Computed values

Crystal  Space group  Case  Method  Remark  Result
[1-10] symmetric tilt grain boundary Σ19(116) in bcc iron  -  -  r2SCAN  not checked against measurements; r2SCAN probably overstates its magnetism  ideal work of separation referenced to relaxed pristine surfaces 3.65 J/m²
wurtzite AlN with Li on 16.7% of the cation sites and Ta on 16.7% of the cation sites  -  stress-free, one quasi-random Al32Li8Ta8N48 cell, single domain  HSE06  the same calculation in r2SCAN+rVV10 missed its lab check; uncertain, as one strain is very soft; functionals disagree widely  d33 36.7 pm/V
Cu4Al  P213, cubic  cell and coordinates from the r²SCAN meta-GGA  LAK + Boltzmann transport with a constant mean free path  the same calculation in r2SCAN missed its lab check; the mean Hall coefficient's sign depends on the scattering that is assumed  295 K ordinary Hall coeff. (low field, − for electrons, + for holes) 3.42 ×10⁻¹⁰ m³/C
gaseous SnMe2(iPr)  -  name: isopropyldimethyltin  r²SCAN-D4//ωB97X-D3(BJ)  not checked against measurements  vertical ionization potential 7.03 eV; adiabatic ionization energy (AIE) 6.29 eV; EA_v 0.89 eV; adiabatic EA 1.59 eV; anion VDE 1.91 eV
wurtzite AlN doped with 25% Y on the cation sites  -  fully relaxed, one Al36Y12N48 SQS, uniform switching through the layered hexagonal (P6_3/mmc) structure  r²SCAN+rVV10  not checked against measurements  switching barrier E_b 234.2 meV per formula unit; ΔE between final and initial polarization states, E_final − E_initial, with dopants kept on their original sites 10.8 meV per formula unit
single N-for-O substitution in an amorphous InGaZnO4 model obtained by cooling at 3 K ps⁻¹  -  site average  r2SCAN  a learned potential made the glass; not checked against measurements, and a related check on crystals missed  E(+1/−1) - E_VBM 0.72 eV
densified glassy SiO2  -  one H2 molecule  rev-vdW-DF2 on r²SCAN+rVV10 geometries  not checked against measurements; the glass is a bond-switching model  median lowest-site insertion energy E_ins (5 cells, free-gas reference, negative = bound) -0.08 eV
monoclinic (P21/c) HfO2 with Gd on 12.5% of the cation sites and compensating vacancies on 3.12% of the O sites  -  stress-free, one quasi-random Hf28Gd4O62 cell  r²SCAN+rVV10  -  monoclinic angle β 98.8 °; crystal volume per cation-sublattice site 35.13 Å3
HCN on hydroxylated α-Al2O3(0001) with 15.3 bridging OH per nm²  -  molecular adsorbate, areal density 0.73 nm⁻²  r²SCAN+rVV10  not checked against measurements  electronic adsorption energy ΔE_ads, exothermic negative -0.42 eV
a-ZrO2/a-Al2O3 interface with a nearby oxygen vacancy  -  2.0 Å from interface 2 in a-Al2O3, coordinated by 3 Al and 1 Zr, E_F at the a-ZrO2 VBM, chemical potential referenced to O2 molecules  HSE06  one site in one model; includes a wider rearrangement of the stack; not converged with the cell's size; not checked against measurements  formation energy of the defect with charge q = +1 2.70 eV
H atom loss from gaseous RhH(CO)3 to form Rh(CO)3  -  -  ωB97M-V//ωB97X-D3(BJ)  not checked against measurements  dissociation energy at 0 K 3.06 eV
reaction H2* → 2 H* on Si-terminated ZrSi2(021) (axes c < a < b)  -  -  rev-vdW-DF2  -  d(H–H) at the saddle point for the bond being cleaved 1.20 Å; abs(ν_imag) at the TS, rigid slab 1205 cm^-1; q_Bader(ads) at the TS -0.48 e; ZPE(TS) − ZPE(reactant state) -0.12 eV
fcc Cu(111)/S/fcc Cu(111) junction with 3 S atoms per nm²  -  from the lower lead upward, close-packed rows aligned, the leads mutually twinned  PBEsol  the same calculation in r2SCAN missed its lab check; an idealized interface  interface-stack work of separation, weakest plane 2.62 J/m²
CF2 over Ru(0001) partly covered by a (2×2) O adlayer of one-quarter monolayer in hcp threefold hollows  -  molecular adsorbate, areal density 0.99 nm⁻²  r²SCAN+rVV10  a lower site may have been missed; at best metastable, as a reacted form is lower in r2SCAN+rVV10  shortest bond from adsorbate F to surface Ru 2.40 Å; shortest bond from adsorbate C to surface Ru 2.04 Å; largest change in C-F bond length on adsorption 0.116 Å
a Si dangling bond (backed by two Ge and one O) near the interface of HfO2/SiO2 on Si0.75Ge0.25(001) strained to Si  -  0.4 Å into the Si0.75Ge0.25 from interface 4, the lower (001) face of Si0.75Ge0.25 against SiO2, total charge -1, reaction: Si-H + H in a bond of the channel → bare Si + H2  HSE06  one path at one site in one model; the bonds that change differ from those named; this method missed its lab check  activation energy of the forward reaction 1.52 eV
gas-phase dissociative ionization e⁻ + Zn(MeCp)2 → Zn(MeCp) + MeCp⁺ + 2 e⁻  -  -  B2GP-PLYP-D3(BJ)//ωB97X-D3(BJ)  not checked against measurements; a ground state's spin is unsure  reaction threshold energy from thermochemistry at 0 K 10.45 eV
the second transition state in the aqueous oxidation of the Si-Si bond of Si(OH)3-SiH3 (a cluster model of silicon) by H2O2 with H3O⁺  -  3 further explicit waters, etchant at 1 mol/L, its parts already together, multistep oxidation; at this point: Si-O forms, Si-Si breaks, O-O breaks and 2 H transfers  B3LYP-D4/C-PCM  -  length of the Si–Si bond to the leaving group 2.457 Å; magnitude of the imaginary frequency ν‡ 371 cm^-1
silicon  Fd-3m, cubic  Si-site Hf at the (111) ISF, in the q = 0 charge state  r²SCAN (VASP)  -  QTAIM charge of Hf in the site adjacent to the fault plane 1.4 e; minimum Hf–Si separation for the site nearest the fault plane 2.540 Å; off-center displacement of Hf at the site closest to the fault plane 1.03 Å; Bader charge of Hf far from the fault 1.5 e; distance from Hf to its nearest Si neighbor in the bulk-like region far from the fault 2.583 Å; off-site shift Δr(Hf) at a site remote from the fault 0.01 Å
amorphous In2O3  -  H atom (neighbours In at 1.88 Å (which has 4 O), In at 2.35 Å (4 O), In at 2.42 Å (5 O); nearest O at 2.86 and 2.89 Å) at an O vacancy holding one H (charge +1; as H on metal; the missing O was bonded to 3 In; nearest metals In at 2.2 Å, In at 2.2 Å, In at 2.3 Å, In at 3.8 Å and In at 3.8 Å)  HSE06 on r²SCAN geometries  such values missed their lab check, which had only other elements; a learned potential made the glass  ²H quadrupole coupling constant C_Q 0.041 MHz; EFG tensor asymmetry 0.38
palladium silicide  P-62m, hexagonal  H_i diffusion  RPBE on rescaled r²SCAN geometries  not checked against measurements  E_m (3D diffusion, without ZPE) 0.43 eV; E_m for 3D diffusion (incl. r2SCAN ZPE) 0.42 eV
an isolated pair of neutral Be and Sn atoms  -  lowest electronic state found, the interaction energy over the bare nuclei's repulsion  scalar-relativistic r²SCAN  not checked against measurements  φ(r = 0.4 Å) 0.113; φ(r = 0.45 Å) 0.0939; φ(r = 0.5 Å) 0.0796; φ(r = 0.6 Å) 0.0572; φ(r = 0.7 Å) 0.0401; φ(r = 0.8 Å) 0.0282
single-layer GeSe with the SnS-type structure  -  strained by +2% along zigzag and clamped along armchair, atoms relaxed from a polar structure  LDA  not checked against measurements  armchair 2D stress σ_ac (positive = tensile) 0.48 N/m; 2D normal stress along the zigzag axis (tension positive, compression negative) 1.17 N/m
oxidative addition reaction Ru(C6H6) + Si2H6 → Ru(C6H6)(SiH3)2 in the gas phase  -  -  r²SCAN-D4//ωB97X-D3(BJ) (ωB97X-V for some structures)  the same calculation in ωB97M-V missed its lab check on transition metals' reaction enthalpies; a species has a lower, rearranged form; the bond is only partly broken in the product; a species is a high-lying triplet, not what would really form  ΔH_rxn at 298 K -182.2 kJ mol⁻¹
perovskite SrTiO3 with 3 Ba for Sr in 4 formula units  -  lowest arrangement found, (001) film at +2% biaxial strain, space group Pmm2, pseudocubic axes a ≤ b  PBEsol on r²SCAN+rVV10 geometries  not checked against measurements; for one orientation of the dopants  mean Ti Born charge Z* parallel to a 5.66 e; avg. Ti Born effective charge (BEC, bb component) 5.66 e; mean cc component of the Born effective charge tensor of Ti 6.88 e; mean O Born charge Z* parallel to a -2.81 e; avg. O Born effective charge (BEC, bb component) -2.81 e; mean cc component of the Born effective charge tensor of O -3.19 e